Simulation summary

We ran HSE06-D3(BJ) on r²SCAN+rVV10 geometries on a bilayer of PtSSe (S-Pt-Se from the bottom) on GaS sliding from AbbA BaC to AbbA CbA stacking (stacking sequence read from the bottom up, capital letters denote anions, lattice-matched by strain) (remark: not checked against measurements) and found that its shift in the vacuum electrostatic potential step, Δ(V_above − V_below) is -88.4 mV and its switchable 2D polarization (half the absolute change in out-of-plane dipole moment per unit area) is 0.392 pC/m.